DFT results

Calculations on Ca1 Ga2 La2 Ni4(010) [C2/m, No. 12] (4.1 Å slab) with hybrid DFT (HSE06) yield a computed bandgap energy of 0.00 eV. Calculations on a neutral arsenic antisite on the phosphorus site (site 1 of 2) in As6 Ga5 In3 P2 [P1, No. 1] (32-atom cell, chemical potentials of the pure elements) with DFT (LDA) (remark: doubtful: it includes the strain energy of another functional's geometry) yield a ΔEf of 0.06 eV. Calculations on the (100) surface of Na2AgCl3 [I4/mmm] (7.8 Å film) with LAK yield an electron affinity (EA) of 2.51 eV. With HSEsol, we obtain for Bi1 La1 Ni1(110) [F-43m, No. 216] (11.7 Å slab) an electron affinity (EA) of 3.17 eV. Calculations on a slab cut parallel to the (110) plane of Cr1 Zn4 (roughly 13 Å in thickness, a {210} face of the cubic parent, outermost zinc substituted with silver) with DFT (r2SCAN) yield a computed bandgap energy of 0.00 eV. With BEEF-vdW, we obtain for the (11-20) surface of LiBaInCl6 [P312] (13.1 Å film) an electron affinity (EA) of 4.39 eV. Calculations on Ba4 O3 [P-43m, No. 215] with evGW@r2SCAN yield a computed bandgap energy of 0.46 eV. With DFT (r2SCAN), we obtain for neutral interstitial silicon in Au1 La1 Si3 Y1 [Fmmm, No. 69] (24-atom cell, chemical potentials of the pure elements) a ΔEf of 2.58 eV. With r2SCAN+SOC, we obtain for Ra2 Sn1(110) [Fm-3m, No. 225] (9.0 Å slab) a γ_surf of 0.44 J/m². Calculations on phosphorus substituting for oxygen (1-fold site) in O2 Se1 [P212121, No. 19] (site fraction 1/16) with HSE06+D3 yield a computed largest energy gap near the Fermi level of 2.244 eV, a computed HOMO-LUMO gap of 2.244 eV, a total magnetic moment per cell of 1 μB and a largest local spin magnetic moment μ_spin of 0.398 μB. With r2SCAN+rVV10, we obtain for 2H-WTe2 [P63/mmc, No. 194] a computed largest energy gap near the Fermi level of 0.966 eV and a computed HOMO-LUMO gap of 0.966 eV. In the lab, WTe2 (1T') shows a band gap of 0.06 eV (monolayer, film, epitaxial, approximate, spin-orbit gap, STS and ARPES). With DFT-PBEsol, we obtain for the (0001) surface of D019 WIr3 [P63/mmc] (6.6 Å film) a γ_surf of 2.94 J/m².